Calculated properties

With the Boltzmann equation for a metal (on r2SCAN's electron-phonon coupling, with PBEsol's spin-orbit correction), we obtain for intermetallic Zr₆NiBi₂ (space group P6̄2m, hexagonal) a mean free path of electrons at 300 K in r2SCAN, with any correction for spin-orbit coupling of 3.4 nm, a phonon-limited resistivity at 300 K in r2SCAN, with any correction for spin-orbit coupling of 61.25 μΩ cm, a resistivity at 300 K of a square wire 8 nm wide in r2SCAN, with any correction for spin-orbit coupling of 30.8 μΩ cm, a Drude lifetime of the electrons at 300 K in r2SCAN, with any correction for spin-orbit coupling of 8.7 fs, a ratio of the highest to the lowest resistivity by direction of 6.59 and a phonon-limited resistivity at 300 K along the best direction of 26.61 μΩ cm.
Calculations on xenotime-type AsGdO₄ with HSE06 hybrid DFT yield a volume of 13.6 Å³ per atom.